Calculated properties

r²SCAN+U gives Co4Mn5O10 (space group Cc) (temperature: 300) a r2SCAN+U BTE 4ph share of heat-carrying phonon scattering at T = 300 K of 10.6 % and a Λ50 (r2SCAN+U phonon BTE, 300 K) of 32.3 nm.
r²SCAN predicts that MgTi4N5 (space group I4/m) has a polarization-dependent reflectance difference (633 nm) of 16 points and a CIELAB a* − b* of 7.0.
Boltzmann equation in r²SCAN gives behierite (tantalum borate) (temperature: 300, grain: 1000) a lattice thermal conductivity (κxx + κyy + κzz)/3 at 300 K (r2SCAN, BTE) of 46.08 W/m·K, a lowest directional κL at 300 K (r2SCAN, phonon BTE) of 43.14 W/m·K, a ratio of largest to smallest principal lattice thermal conductivity at 300 K from the phonon Boltzmann equation at the r²SCAN level of 1.20, a r2SCAN BTE mode-averaged phonon linewidth normalized by frequency at 300 K of 0.65 %, a relative coherence contribution to the lattice thermal conductivity at 300 K (BTE, r2SCAN) of 0.99 % and an isotropically averaged lattice contribution to the thermal conductivity at 300 K for a crystallite size of 1000 nm (Boltzmann equation, r2SCAN functional) of 35.23 W/m·K.
GGA-PBEsol predicts that Ru2Ir (space group P6_3/mmc) has an average volume per atom of 13.6 Å^3/atom.
r²SCAN gives yttrium zirconate (Y2Zr2O7) (space group Ama2) an average volume per atom of 13.0 Å^3/atom.
GGA-PBEsol gives TlTaO3 (space group Pm-3m) a ΔEf of -2.22 eV per atom.
r²SCAN gives Mg2B (space group P-3m1) a bulk modulus K of 69 GPa.
r²SCAN predicts that NbTcGa2Al8 (space group P312) has a ΔEf of -0.25 eV per atom.
r²SCAN gives Sc3Si5 (space group P-62m) a shear modulus μ of 78 GPa and a modulus of elasticity in tension of 187 GPa.
r²SCAN predicts that Sr3SnS4 (space group I-43m) has a density of 3.85 g/cc, an energy relative to competing phases of 5 meV per atom and a cohesive energy of 4.53 eV per atom.
r²SCAN predicts that Mo5Ru3Al2(105) surface (space group P4/mmm) has a work function of 4.67 eV.
r²SCAN predicts that Mg2Si (space group Fm-3m) has a TDDFT absorption depth at 30.4 nm of 862.9 nm, a TDDFT absorption depth at 58.4 nm of 146.2 nm, a R(30.4 nm) from TDDFT of 0.02 % and a R(58.4 nm) from TDDFT of 1.3 %.
r²SCAN predicts that Sr4PbO5 (space group I4) has a shear modulus μ of 51 GPa and a modulus of elasticity in tension of 129 GPa.
Boltzmann equation in PET-MAD, on a structure that the potential relaxed and DFT didn't, with Pt's mass set to 106.4 predicts that Y2Pt2O7 (space group Fd-3m) (temperature: 300, grain: 50, mass of: Pt, mass: 106.4) has a coherence fraction κC/κL at 300 K (MLIP, BTE, one element's mass changed) of 2.76 %, a relative contribution of four-phonon processes to the scattering of heat-carrying modes at 300 K, from the Boltzmann transport equation with a machine-learned potential and one element's atomic mass modified of 5.0 %, a mean free path above which phonons carry half of the heat at 300 K (Boltzmann transport equation, machine-learned potential, altered mass for one element) of 170.5 nm, a κL along a at 300 K (MLIP + BTE, one element's mass changed) of 19.16 W/m·K, a κph,b (300 K, BTE with an ML potential, modified mass for one atomic species) of 19.16 W/m·K and a MLIP-based κph parallel to c at 300 K from the Peierls–Boltzmann equation, with one element assigned a different atomic mass of 19.16 W/m·K.
r²SCAN predicts that platinum digermanide (PtGe2) (space group Pnnm) has a shear modulus μ of 59 GPa and a modulus of elasticity in tension of 154 GPa.
r²SCAN predicts that Mn2GeN3 (space group Cmc21) has an average volume per atom of 11.7 Å^3/atom.
HSE predicts that Y7O6F9 (space group Aem2) has a calculated Eg^dir of 5.73 eV.
r²SCAN gives LuFe3CoAs12 (space group R-3) a calculated Eg^dir of 0.62 eV.
Boltzmann equation in PET-MAD, on a structure that the potential relaxed and DFT didn't gives ordered Mg0.75Cd0.25Po (space group P-43m) (temperature: 300) a direction-averaged lattice thermal conductivity at 300 K from the phonon BTE with a machine-learning interatomic potential of 6.32 W/m·K, a lattice thermal conductivity along the most conductive direction at 300 K from the Boltzmann transport equation with a machine-learned potential of 6.32 W/m·K, a phonon thermal conductivity κph in the direction where it is lowest, from the Boltzmann equation with an ML potential at 300 K of 6.32 W/m·K, a lattice thermal conductivity anisotropy ratio κ_max/κ_min at 300 K (BTE, machine-learned potential) of 1.00, a directionally averaged lattice thermal conductivity κL of the isotopically pure crystal at 300 K from the phonon BTE with an ML potential of 6.34 W/m·K and a MLIP-BTE average phonon linewidth normalized by frequency at 300 K of 1.39 %.
r²SCAN predicts that Y3Co2B2N3 (space group I4/mmm) has a ΔEf of -1.31 eV per atom.
r²SCAN predicts that AgCr(SeO3)2 (space group R-3) has a magnetization M of 0.00 μB per atom.
the Boltzmann equation for a metal (r²SCAN, scaled by Ziman's formula, with PBEsol's spin-orbit correction) predicts that Ti2TlC (space group R-3m) has a Ziman resistivity ρe-ph at T = 77 K (r²SCAN plus SOC correction, if any) of 1.68 micro-ohm cm.
r²SCAN predicts that LaZn2PN4 (space group I-42m) has a magnetization M of 0.00 μB per atom.
r²SCAN predicts that Y4InS3 (space group Pm-3m) has a ΔEf of -1.79 eV per atom.